## amorphous InGaZnO4 (cooled at 270 K/ps), O atom (bonded to 2 In and 2 Zn at 2.05 to 2.13 Å), defect-free, quenched sample 5
HSE06 on r2SCAN geometries results
remark: such values missed their lab check; a learned potential made the glass
¹⁷O quadrupole coupling C_Q (eQV_zz/h): 2.70 MHz

## amorphous In-Zn oxide (In:Zn = 5:1), O atom (bonded to 4 In; 3.13 Å from the defect) at interstitial H (charge -1; as H on metal; nearest metals In at 2.0 Å, In at 2.0 Å, In at 2.7 Å, In at 3.1 Å and In at 3.2 Å)
HSE06 on r2SCAN geometries results
remark: such values missed their lab check; a learned potential made the glass; usually not the lowest form at this charge; includes a lasting rearrangement of the glass
¹⁷O quadrupole coupling C_Q (eQV_zz/h): -1.74 MHz